At the PBEsol level, the (11-20) facet of RbAlPH (P63mc) (9.9 Å thick) shows an ionization energy of 3.56 eV.